compound & symmetry & functional & remark & result & lab value \\
\hline
Cr2BeB2 & Immm & r²SCAN & - & largest atomic moment 0.75 μB; magnetisation 0.00 T; size of the spin polarisation at Fermi level 0.0 %; lead of parallel spins over the best other order -12 meV per magnetic atom & - \\
Th2MnAl4 & Cmcm & r²SCAN & - & largest atomic moment 3.78 μB; magnetisation 0.00 T; size of the spin polarisation at Fermi level 0.0 %; lead of parallel spins over the best other order -112 meV per magnetic atom & - \\
Ni3S2 & P21/m & r²SCAN & the magnetic order is undecided & largest atomic moment 0.73 μB; magnetisation 0.00 T; size of the spin polarisation at Fermi level 0.0 %; lead of parallel spins over the best other order -1 meV per magnetic atom & - \\
CaMn2Ga2 & C2/m & r²SCAN & - & largest atomic moment 3.83 μB; magnetisation 0.00 T; size of the spin polarisation at Fermi level 0.0 %; lead of parallel spins over the best other order -129.6 meV per magnetic atom & - \\
Li11Ni2N5 & P1 & r²SCAN & - & largest atomic moment 1.12 μB; magnetisation 0.00 T; lead of parallel spins over the best other order -33 meV per magnetic atom & - \\
USb2 & P4/nmm & r²SCAN & - & largest atomic moment 2.30 μB; magnetisation 0.00 T; size of the spin polarisation at Fermi level 0.0 %; lead of parallel spins over the best other order -79 meV per magnetic atom & ordered moment = 1.9 μB (ZrSiS type, for U) \\
Co2CrO6 & P-31m & r²SCAN & the magnetic order is undecided & largest atomic moment 1.56 μB; magnetisation 0.00 T; size of the spin polarisation at Fermi level 100 %; lead of parallel spins over the best other order 1.9 meV per magnetic atom & - \\
V2O2F & C2/c & r²SCAN & - & largest atomic moment 1.67 μB; magnetisation 0.00 T; lead of parallel spins over the best other order -75 meV per magnetic atom & - \\